Computed values

Within r2SCAN+rVV10, Ca1 F8 Sb2 (C2/m) is found to have a single-crystal elastic constant C44 of 16.2 GPa, a single-crystal elastic constant C55 of 29.0 GPa, a single-crystal elastic constant C66 of 7.9 GPa, a single-crystal elastic constant C15 of -2.0 GPa, a single-crystal elastic constant C25 of 12.9 GPa and a single-crystal elastic constant C35 of 7.5 GPa.